First-principles data

Formula, Symmetry, Functional, Result
double perovskite Pr2CoTiO6, -, r2SCAN+U shifted to the HSE06 gap, refractive index approximately perpendicular to (001) at a wavelength of 589 nm 2.23; refractive index at 589 nm for light polarized at 8° to a 2.26; refractive index n along [010] at λ = 589 nm 2.27
Sr3Ga2P4, "C2/c, no. 15", r2SCAN shifted to the HSE06 gap, refractive index at 589 nm for light polarized at 40° to a 3.15; refractive index at 589 nm at 40° to the c axis 3.28; refractive index n along [010] at λ = 589 nm 3.41
La2CuAsS5, "Cmc2_1, no. 36", r2SCAN shifted to the HSE06 gap, "n_a(589 nm) 4.37; refractive index n along [010] at λ = 589 nm 4.11; n (E ∥ c, λ = 589 nm) 4.05"
SrSnN2, "I-42d, no. 122", r2SCAN shifted to the HSE06 gap, "index of refraction at 589 nm for light polarized perpendicular to the c-axis 2.53; n (E ∥ c, λ = 589 nm) 2.55"
Ga2GeSe, "I-42d, no. 122", r2SCAN shifted to the HSE06 gap, "index of refraction at 589 nm for light polarized perpendicular to the c-axis 4.03; n (E ∥ c, λ = 589 nm) 4.34"
Li4PmHo3Se8, "R-3m, no. 166", r2SCAN shifted to the HSE06 gap, "index of refraction at 589 nm for light polarized perpendicular to the c-axis 2.71; n (E ∥ c, λ = 589 nm) 2.56"
Rb2MnI2Cl4, "I4/mmm, no. 139", r2SCAN+U+rVV10 shifted to the HSE06 gap, "index of refraction at 589 nm for light polarized perpendicular to the c-axis 2.16; n (E ∥ c, λ = 589 nm) 3.18"
DyFe2PaO8, I-4m2, r2SCAN+U shifted to the HSE06 gap, "index of refraction at 589 nm for light polarized perpendicular to the c-axis 2.84; n (E ∥ c, λ = 589 nm) 2.83"
RbAgHCl3, "C2/m, no. 12", r2SCAN+rVV10 shifted to the HSE06 gap, refractive index at 589 nm for light polarized at 6° to a 1.72; refractive index n along [010] at λ = 589 nm 1.73; refractive index approximately perpendicular to (001) at a wavelength of 589 nm 1.79
SnSi2S6, C2/c, r2SCAN shifted to the HSE06 gap, refractive index approximately perpendicular to (001) at a wavelength of 589 nm 2.39; refractive index n along [010] at λ = 589 nm 2.45; refractive index at 589 nm for light polarized at 4° to a 2.54
CsAs4F13, "I-4, no. 82", r2SCAN shifted to the HSE06 gap, "index of refraction at 589 nm for light polarized perpendicular to the c-axis 1.55; n (E ∥ c, λ = 589 nm) 1.58"
Ge5F12, "P2_1/c, no. 14", r2SCAN shifted to the HSE06 gap, "n(589 nm, E ⊥ ab) 1.65; refractive index n along [010] at λ = 589 nm 1.65; n_a(589 nm) 1.66"
Sr2CoO4, "Cmce, no. 64", r2SCAN+U shifted to the HSE06 gap, "n_a(589 nm) 2.91; refractive index n along [010] at λ = 589 nm 4.83; n (E ∥ c, λ = 589 nm) 4.45"
La2TcO5, "I4/m, no. 87", r2SCAN shifted to the HSE06 gap, "index of refraction at 589 nm for light polarized perpendicular to the c-axis 2.56; n (E ∥ c, λ = 589 nm) 2.65"
Zn2PtO4, P4322, r2SCAN shifted to the HSE06 gap, "index of refraction at 589 nm for light polarized perpendicular to the c-axis 2.34; n (E ∥ c, λ = 589 nm) 2.35"
Hf2ON2, "P1, no. 1", r2SCAN shifted to the HSE06 gap, "refractive index at 589 nm at 6° to the c axis 2.53; refractive index at 589 nm for light polarized at 13° to a 2.67; n(589 nm, E nearly ⊥ ac) 2.70"